| compound | symmetry | system | method | result | experiment |
|---|---|---|---|---|---|
| KBaNbO4 | C2/m | - | r²SCAN | density 4.30 g/cm³; cohesive energy 5.81 eV/atom | - |
| TmAgTe2 | R3m | - | r2SCAN+rVV10 | density 7.14 g/cm³; energy above competing phases 23 meV/atom | TmAgTe2 (trigonal, CuScS2 type, P3m1): density = 7.93 g/cm³ (X-ray) |
| triclinic LaLiSi2S6 | No. 1 | - | r²SCAN | density 2.87 g/cm³; energy above competing phases 77 meV/atom; cohesive energy 4.56 eV/atom | - |
| tetragonal NaOH | No. 129 | - | r2SCAN+rVV10 | density 2.19 g/cm³; energy above competing phases 31 meV/atom; cohesive energy 3.55 eV/atom | NaOH (Cmcm): density = 2.03 g/cm³, cohesive energy = 999.75 kJ/mol (enthalpy of atomisation at 298.15 K) |
| tetragonal ReCsH7 | No. 123 | - | r²SCAN | density 4.36 g/cm³; energy above competing phases 90 meV/atom; cohesive energy 2.86 eV/atom | - |
| monoclinic CrCs4P2I2 | No. 10 | - | r2SCAN+rVV10 | density 4.00 g/cm³; energy above competing phases 109 meV/atom; cohesive energy 2.86 eV/atom | - |
| monoclinic Fe2OF3 | No. 12 | - | r2SCAN+U | density 4.40 g/cm³; energy above competing phases 30 meV/atom | - |
| trigonal RaCs2SbBr | No. 156 | no spin | r2SCAN+rVV10 | density 4.61 g/cm³; cohesive energy 2.71 eV/atom | - |
| triclinic Hf5Sc2O13 | No. 1 | - | PBE | density 8.51 g/cm³; energy above competing phases 62 meV/atom; cohesive energy 7.47 eV/atom | - |
| rhombohedral CdS2O6 | No. 148 | - | r²SCAN | density 3.47 g/cm³; energy above competing phases 34 meV/atom; cohesive energy 4.02 eV/atom | - |
| triclinic Cu2KF4 | No. 2 | - | r2SCAN+rVV10 | density 3.83 g/cm³; energy above competing phases 179 meV/atom; cohesive energy 3.77 eV/atom; states at Fermi level 0.86 per eV per atom | - |
| orthorhombic OsHfGe | No. 46 | - | r²SCAN | density 15.05 g/cm³; energy above competing phases -90 meV/atom; cohesive energy 6.79 eV/atom; states at Fermi level 0.25 per eV per atom | - |